Computed values

Crystal, Symmetry, Case, Functional, Remark, Result
hafnon (HfO4Si), -, "V(O)–Si(Hf) pair, charge -2", r2SCAN, such values missed their lab check, "initial-state O 1s BE shift vs. pristine bulk (one atom, 3.0 Å from defect center) -0.25 eV; initial-state O 1s BE shift vs. pristine bulk (one atom, 3.3 Å from defect center) -0.46 eV; initial-state ΔEB(O 1s), defective minus perfect crystal, for a single atom 3.5 Å from the defect centre (lower signed value of 2 site types there) -0.86 eV; O 1s BE(defective) − BE(pristine), initial state only, single atom, higher-valued of 2 kinds of site at 3.5 Å from the defect centre -0.47 eV; initial-state O 1s BE shift vs. pristine bulk (one atom, 3.6 Å from defect center) -0.84 eV; initial-state O 1s BE shift vs. pristine bulk (one atom, 3.7 Å from defect center) -0.97 eV"
tantalum nitride Ta4N5, I4/m, "B trapped at a vacancy of N, the lowest of the inequivalent N sites, B next to 5 Ta, including the vacancy's formation, B taken from α-rhombohedral B, removed N referred to the pure element", r²SCAN+rVV10 on rescaled r²SCAN geometries, not checked against measurements, E_sol (no ZPE) 2.13 eV
bare InAs(110), -, "surface As atom (bonded to 3 In, and to W of the adsorbate; 0.4 Å below the adsorbate-free surface's top heavy atom) beside the adsorbed product of the step WF6 → WF5* + F*, coverage 0.64 per nm²", r²SCAN ΔSCF on r²SCAN+rVV10 geometries, "its lab check passed, but had no case like this; the product may have lower forms", initial-state contribution to the As 3d5/2 core-level shift relative to the substrate peak 0.10 eV
otherwise adsorbate-free GaP(110), -, "reaction PH3(g) + CH3* → PH2* + CH4(g) (exchange with a surface group; the molecule's H atom bonds to the surface group's C atom, and the rest of the molecule stays on the surface) at a surface Ga atom, a neighbouring P bears H, 1.25 nm² cell", r²SCAN+rVV10, "its k-points omit Γ, so the gap may be too wide", energy of the slab's highest occupied state with respect to vacuum prior to reaction -5.62 eV; slab LUMO energy relative to vacuum before the reaction step -3.71 eV; highest occupied level of the slab relative to the vacuum level after the reaction and removal of any gaseous product -5.72 eV
single In adatom at a square-microfacet (A-type) step on the Au(111) surface, -, -, PBEsol, -, relative energy of the lower-edge step site (terrace = 0) -0.565 eV
AlN(10-10) with one OH on each surface Al atom and one H on each surface N atom, -, "W atom (in F6W; bonded to 6 F, and to O of the surface) of reacted WF6 (turned into F6OW (with O from the slab, on Al)), coverage 1.08 per nm²", r²SCAN on r²SCAN+rVV10 geometries, "the surface is metastable, as it has a lower form; other products may be lower; less sure, as electrons probably drifted into a level that the hole pulls down", "W Bader charge (core-hole state, incl. hole charge) 3.11 e; gain in QTAIM electron population of the adsorbate due to the core hole (exaggerates the charge transfer) 0.49"
"In2Se2Te monolayer, α-In2Se3 structure, selenium-indium-selenium-indium-tellurium from the bottom", -, "relaxed from a polar start, fourfold metal below and sixfold above", r2SCAN, not checked against measurements; another form is lower than the polar one, lattice parameter 4.169 Å; vertical centre-to-centre distance between the highest and lowest atoms 6.86 Å; central-anion displacement above the metal mid-height 0.437 Å; vertical electric polarisation P_2D (upwards taken as positive) -8.5 pC/m; electrostatic potential difference (top vacuum minus bottom vacuum) -0.960 V
pristine GaAs(110), -, "etch step *AsH2 + *AsH → *As + AsH3(g) (AsH3 forming from AsH2 and a neighbouring AsH; once the site has reacted with 3 HF), 1.35 nm² cell", r²SCAN+rVV10, the product's form varies between like surfaces; the reference surface relaxed to a lower form, "outward surface dipole change per cell from before to after the step, with any gas-phase product removed -0.58 e Å"
non-crystalline In–Ga–Zn oxide with [In]:[Ga]:[Zn] = 3:1:2, -, "In atom (bonded to 5 O and 1 H; to 6 O without the defect; 2.06 Å from the defect) at an O vacancy holding one H (charge -1; as H on metal; the missing O was bonded to 1 In and 2 Zn; nearest metals Zn at 1.8 Å, Zn at 2.0 Å, In at 2.1 Å, In at 3.3 Å and Ga at 3.4 Å)", r2SCAN, "not checked against measurements; a learned potential made the glass; it may ionize in a larger cell; metals trap two of the electrons, and in HSE06 such forms are almost never as stable as charge +1; without the cell's charged background, about 0.2 eV higher per unit of positive charge; with the core hole its sign may differ", "In 1s binding energy shift in the initial-state approximation, relative to the In mean in the pristine film 0.34 eV; In 1s binding energy shift without final-state effects, relative to the same atom in the absence of the defect 0.42 eV"
"Mg,Ta-codoped polar orthorhombic ZrO2 (Pca2₁) with 6.25% Mg and 12.5% Ta on the cation sites", -, "stress-free, one quasi-random Zr26Ta4Mg2O64 cell, uniform polarization reversal through the tetragonal structure", HSE06 on r²SCAN+rVV10 geometries, -, computed E_gap (at the transition state) 5.24 eV
non-crystalline In–Ga–Zn oxide with [In]:[Ga]:[Zn] = 3:2:1, -, "O atom (bonded to 1 In and 2 Ga; 2.99 Å from the defect) at an O vacancy with two H 2.1 and 4.1 Å away (charge +2; as one H on metal and a hydroxyl; the missing O was bonded to 1 In and 2 Ga; the metals nearest to the vacant site are Ga at 2.4 Å, In at 2.5 Å, Ga at 2.6 Å, In at 3.2 Å and In at 3.3 Å)", LAK on r²SCAN geometries, such values missed their lab check; a learned potential made the glass, C_Q(¹⁷O) 5.29 MHz
clean Cu(100) + 7.9 Cl/nm², -, "recoil ejection of Cu from the surface, kick along the outward normal to the Cu atom, which has 8 Cu-Cu and 2 Cu-Cl bonds to the surface and lies 1.66 Å below the highest atom, 1.01 nm² cell at 0 K", RPBE on r²SCAN geometries, the same calculation in r2SCAN missed its lab check on differences between elements' cohesive energies, rigid dissociation energy for loss of neutral Cu (no atoms relaxed) 3.01 eV